ωB97M-V//r2SCAN+rVV10 run on H-passivated Si(100)-(2×1), each dimer atom bonded to one H, reaction Si-H* + InMe3 → Si-InMe2* + CH4 (ligand exchange on a hydrogen-ended surface), lateral cell area of 1.18 nm² (remark: not checked against measurements) finished: barrier height referenced to the adsorbed state = 1.37 eV, energy of the transition state above the separated reactants = 0.84 eV, reverse barrier from the adsorbed products = 2.23 eV, overall activation energy, largest rise from any state to a later one, with desorption included = 1.37 eV
rev-vdW-DF2//r2SCAN+rVV10 run on amorphous SiO2 with 4.1 F per nm², etch step (*O)2SiF2 + CF4(g) → (*O)SiF3 + *OCF3 (CF4 breaking the Si-O back bond), at the Si that starts bonded to F at 1.56, F at 1.58, O at 1.60 and O at 1.61 Å, whose 1.61 Å bond breaks, 1.45 nm² cell (remark: r2SCAN+rVV10 missed its lab check on barriers; one patch of a glass that a learned potential made; one site of one small amorphous model; the surface is metastable, as it has a lower form) finished: E_act (adsorbed reactants → TS) = 3.03 eV, ΔE_TS vs. isolated reactants = 2.79 eV, ΔE‡_rev = 2.63 eV, overall reaction barrier, taken as the greatest climb from any state to one after it = 3.03 eV